DFT results

Compound & Case & Functional & Remark & Result \\
\hline
pseudomorphic Ni on bare c-TaN(100) & 2 ML & r²SCAN+rVV10 & includes a change of the substrate itself; a soft, vacancy-free slab, unlike the real crystal; the slab's layers can slide, which moves energies by 0.2 eV & work function 4.42 eV; shortest distance from the first layer to substrate N 1.99 Å; Bader charge per atom of the first layer -0.19 e; magnitude of the top layer's Hirshfeld spin moment per atom 0.97 μB; top layer's d-band centre relative to the Fermi level -1.68 eV \\
amorphous In-Ga oxide (In:Ga = 2:1) & O atom (bonded to 3 Ga; 2.59 Å from the defect) at interstitial H (charge -1; as a hydroxyl; nearest metals Ga at 2.3 Å, In at 2.6 Å, Ga at 2.7 Å, In at 3.0 Å and Ga at 3.5 Å) & LAK on r²SCAN geometries & such values missed their lab check; a learned potential made the glass; it may ionize in a larger cell; metals trap two of the electrons, and in HSE06 such forms are almost never as stable as charge +1; includes a lasting rearrangement of the glass & quadrupole coupling C_Q of ¹⁷O 4.23 MHz \\
interstitial N in an Mo(110)-electroded amorphous Al$_{2}$O$_{3}$ stack with an areal O excess of 6.2 nm⁻² & 1.3 Å from the outermost atomic plane of the electrode at interface 1, 8.9×10¹³ cm⁻² & PBEsol & one site in one model; the defect moves or rebonds away from this site; not checked against measurements & formation energy at the electrode's Fermi level (against N2 molecules) -2.50 eV \\
gaseous Zr(NMe2)(OH)⁻ & doublet, anion of: (dimethylamido)(hydroxo)zirconium & ωB97X-D3(BJ) & - & Zr-N distance 2.082 Å; Zr-O distance 1.985 Å; N-Zr-O angle 141 degrees \\
Co(0001), with a full layer of H in fcc hollows & band of the in-plane vibration of H bonded to three Co (the 2nd highest in wavenumber of 4 such; 19 modes per cell), in-plane cell area of 0.8 nm² & r²SCAN+rVV10 & not checked against measurements & infrared intensity (per cell, field normal to the surface) 1.0 km/mol \\
bare Cu(111) & RuO4 adsorbed on a full inhibitor layer of hexafluoroacetylacetone (enol) (bound by Hhfac → C5HO2F6* + ½ H2; 2.7 per nm²), 1.48 nm² cell, gas at 10 Pa & transition-state theory on optB88-vdW//r²SCAN+rVV10 & not checked against measurements; the inhibitors move aside, over an unknown barrier; with estimated vibrations & log10 of the equilibrium fractional coverage by the intact molecule, ignoring reactions (250 °C) 0.0 \\
Mo(N(CH3)2)4 adsorbed on Mo(110) precovered with 3.4 C2H5 per nm² & in-plane cell area 1.75 nm² & rev-vdW-DF2 & - & net Bader charge on the adsorbate -0.72 e; work function change on adsorption -0.25 eV; highest harmonic wavenumber of the adsorbate 3107 cm-1 \\
tetragonal (P42/nmc) ZrO2 with La on 12.5% of the cation sites and compensating vacancies on 3.12% of the O sites, with the dopants filling adjacent cation planes in turn, normal to the polar phase's a axis & stress-free, Zr28La4O62 cell & HSE06 on r²SCAN+rVV10 geometries & the same calculation in r2SCAN+rVV10 missed its lab check; a more distorted form of the stress-free polar phase is lower; the tetragonal cell is distorted, and is tetragonal only on average & energy relative to the polar Pca21 phase -49.3 meV per formula unit \\
low-density non-crystalline InGaZnO$_{4}$ (mass density 4.75 g/cm³) & Zn atom (bonded to 4 O; 3.66 Å from the defect) at interstitial H (charge -1; as a hydroxyl; nearest metals Ga at 2.5 Å, Zn at 2.7 Å, In at 2.8 Å, In at 3.1 Å and In at 3.1 Å) & r2SCAN & such values missed their lab check; a learned potential made the glass; metals trap two of the electrons, and in HSE06 such forms are almost never as stable as charge +1; includes a lasting rearrangement of the glass; the sign means little, as η is near 1 & quadrupole coupling C_Q of ⁶⁷Zn 25.3 MHz; field-gradient asymmetry η 0.98 \\
wurtzite-structure Al$_{0.67}$Sc$_{0.33}$N with 25% of its cation sites occupied by Ga & zero stress, single Al$_{20}$Sc$_{16}$Ga$_{12}$N$_{48}$ SQS, monodomain state & r2SCAN & the same calculation in r2SCAN+rVV10 missed its lab check & piezoelectric constant d33 16.3 pm/V; piezoelectric constant d31 -6.1 pm/V; piezoelectric constant d15 -2.7 pm/V; piezoelectric constant d33,f of a clamped film (along c) 9.38 pm/V \\
gas-phase dissociation SbHMe2 → SbHMe + CH3 & - & CCSD(T)//ωB97X-D3(BJ) & not checked against measurements & bond dissociation energy at 0 K 2.42 eV \\
OH⁻-induced splitting of the Si–N bond of the water-solvated silicon nitride cluster SiF$_{3}$-NHSiH$_{3}$ & 3 additional explicit water molecules, 1 M etchant, associative pathway, not the lowest path found & ωB97M-V/SMD//B3LYP-D4 & this method missed its lab check; ωB97M-V's Si-N barriers are far below those from measured etch rates & Gibbs energy barrier at 25 °C (largest rise from the reactants or any minimum reached first) 68.0 kJ/mol \\
Σ73 (981)[-111] symmetric tilt grain boundary in fcc Ir & - & r²SCAN + Landauer transport & this method missed its lab check; a lower structure may exist; may not be converged & specific resistance 0.385 fΩ m²; mean electron reflection probability 43.6 %; Landauer conductance per area 1.135 ×10¹⁵ S/m² \\
amorphous organosilicate dielectric (SiCOH) with a CH$_{2}$ bridge fraction of 0.25 (model composition Si$_{32}$C$_{16}$O$_{48}$H$_{32}$) & one Xe atom, in the ring of 11 Si, 3 C and 8 O atoms forming one cell's bottleneck, centered 1.23 Å from the closest atom of the undeformed glass, with a closest contact of 2.44 Å between Xe and H & r²SCAN on r²SCAN+rVV10 geometries & not checked against measurements; the glass is a bond-switching model & barrier to permeation (highest point of the easiest path through the glass, relative to the free gas) 2.76 eV; barrier to diffusion (highest point of the easiest path through the glass, relative to the lowest site) 2.89 eV \\
amorphous SiO$_{2}$ surface bearing 4.1 OH groups per nm² & reaction O-[C2H6ClSi]* + MoO2Cl2 → O-MoOCl2(O[C2H6ClSi])* at a full inhibitor layer of dichlorodimethylsilane (bound by SiMe2Cl2 + H* → SiC2H6Cl* + HCl; 2.8 per nm²), A = 1.45 nm², P = 10 Pa & transition-state theory on ωB97M-V//r²SCAN+rVV10 & not checked against measurements; one patch of a glass that a learned potential made; the product can fall back, so it assumes a further step that takes 1 s; the slab has a lower form; with estimated vibrations & log10 of the net rate per site in s⁻¹, ignoring competing reactions (250 °C) -12.5; log10 of the net rate per site in s⁻¹, ignoring competing reactions (400 °C) -12.0; log10 of the net rate per site in s⁻¹, ignoring competing reactions (550 °C) -12.4 \\
antipolar orthorhombic (Pbca) Hf0.5Zr0.5O2 with Ca on 3.12% of the cation sites and compensating vacancies on 1.56% of the O sites & clamped to the polar phase's (001) plane at +2% biaxial strain, in its own lowest orientation, one quasi-random Zr16Hf15CaO63 cell & HSE06 on r²SCAN+rVV10 geometries & not checked against measurements & highest filled level relative to the polar Pca21 film's (aligned at the anions) -0.11 eV; lowest empty level relative to the polar Pca21 film's (aligned at the anions) 0.37 eV \\
a shorted capacitor of wurtzite Al0.67Sc0.33N (0001) between Ti-ended TiN(111) electrodes & 8 cation planes thick, ordered alloy with zigzag chains of the rarer cation, rock-salt TiN strained to fit the film, abrupt single-domain model, with 1 N added for each outermost cation at its top interface, polarized toward the top interface & LDA on r²SCAN+rVV10 geometries & the same calculation in HSE06 missed its lab check; the electrode is strained by up to 5.6% & electron barrier (interface that the polarization points away from) 0.45 eV; electron barrier (interface that the polarization points toward) 1.70 eV; hole barrier (interface that the polarization points away from) 2.39 eV; hole barrier (interface that the polarization points toward) 1.14 eV \\
Ru(0001) with one hcp-bound O atom per four top-layer Ru atoms (2×2 periodicity) & C atom (bonded to 2 C and S) of intact adsorbed PhSH, 0.99 nm⁻² coverage & r²SCAN ΔSCF on r²SCAN+rVV10 geometries & not checked against measurements; at best metastable, as a reacted form is lower & core-level C 1s binding-energy shift (relative to C bonded to 2 C and S in gaseous PhSH, after adding the adsorbate-free surface's work function) -1.19 eV; initial-state part of the C 1s shift (relative to C bonded to 2 C and S in gaseous PhSH, after adding the adsorbate-free surface's work function) 0.93 eV; final-state (screening) part of the C 1s shift (relative to C bonded to 2 C and S in gaseous PhSH, after adding the adsorbate-free surface's work function) -2.12 eV \\
an extra F atom in amorphous Mo2C & in one cell, at the most stable site, with nearby atoms Mo 2.22, Mo 2.23, Mo 2.23, Mo 2.26 Å away, without zero-point energy & PBEsol on rescaled r²SCAN geometries & not checked against measurements; a most stable site has a host atom moved to another place, and a lower one may have been missed; a learned potential made the glass & solution energy at the most stable site (per atom, from F2 gas) -1.04 eV \\
gas-phase reaction HfCpCl3 + SiH(OSiH3)3 → Hf(Si(OSiH3)3)CpCl2 + HCl & second reactant: a molecular model of a hydride; surface modeled: silica & PBE0-D3(BJ)//ωB97X-D3(BJ) & not checked against measurements & reaction enthalpy at 298 K 181.6 kJ/mol \\
the gas-phase dissociation GeH(OH)⁺ → Ge(OH)⁺ + H & - & ωB97M-V//ωB97X-D3(BJ) & not checked against measurements & dissociation energy at 0 K 0.60 eV \\
acid dissociation [WO$_{2}$(C$_{2}$H$_{4}$NO$_{2}$)(OH)(H$_{2}$O)] ⇌ [WO$_{2}$(C$_{2}$H$_{4}$NO$_{2}$)(OH)$_{2}$]⁻ + H⁺ in water & ligand, in any protonation state: glycinate & PBE0-D3(BJ)/SMD//B3LYP-D4 with 12 explicit outer waters & the same calculation in ωB97M-V/SMD missed its lab check; the method's mean absolute error on like measurements is 2.2 log units & pKa at 25 °C 1.7 \\
the reaction CH3CCH* → CH3CC* + H* on Al-terminated θ-CuAl2(001) & - & RPBE//rev-vdW-DF2 & - & activation barrier from the adsorbed reactant 1.63 eV; energy of the transition state relative to the gas-phase reactant 0.04 eV \\
gas-phase dissociation Mo(allyl)3⁻ → Mo(allyl)2⁻ + allyl & - & ωB97M-V//ωB97X-D3(BJ) & not checked against measurements; a ground state's spin is unsure & dissociation energy at 0 K 3.12 eV \\